Simulation summary

With DFT (LDA), we obtain for the (001) surface plane of pyrite-type iron ditelluride (space group Pa-3, No. 205) (9.3 Å film) an ionization potential of 4.78 eV. Calculations on the (10-10) surface plane of Hf<sub>3</sub>IrAu<sub>2</sub>Al<sub>3</sub> (space group P-62m, No. 189) (11.6 Å film) with DFT (PBEsol) yield a DOS within ~0.2 eV of E<sub>F</sub> of 0.524 states/eV per atom. Calculations on Hg substituting for Cd (site 2 of 3) in MgCd7S8 (space group P3m1) (1 in 14) with DFT (PBEsol) yield a substitution energy of 0.92 eV. With DFT (r2SCAN), we obtain for a neutral vacancy on the As sublattice (site 3 of 3) in Ga<sub>9</sub>NAs<sub>8</sub> (space group P31m, No. 157) (36-atom cell) an avg. 1NN radial relaxation around the defect (+ outward, − inward) of -0.235 Å and a maximum atomic displacement in the host lattice of 0.573 Å. With PET-MAD-S 1.6 (machine-learned potential), we obtain for ordered CdS<sub>0.2</sub>Te<sub>0.2</sub>Se<sub>0.6</sub> (space group Cm, No. 8) a formation energy of -0.62 eV/atom. With DFT (r2SCAN), we obtain for a neutral vacancy on the Ru sublattice (site 1 of 2) in Y<sub>5</sub>Ru<sub>2</sub>Au (space group Fmmm, No. 69) (32-atom cell) a DOS within ~0.4 eV of E<sub>F</sub> of 0.816 states/eV per atom. With PET-OMAD-S (machine-learned potential), we obtain for Y substituting for La in LaAg2Al3 (space group P6/mmm) (1 in 9) a substitution energy of 0.03 eV. With hybrid DFT (HSE06), we obtain for the (11-20) surface plane of Nb<sub>4</sub>CuGaC<sub>2</sub> (space group P-6m2, No. 187) (7.8 Å film) (remark: doubtful: it includes the strain energy of another functional's geometry) a surface energy per unit area of 2.66 J m-2.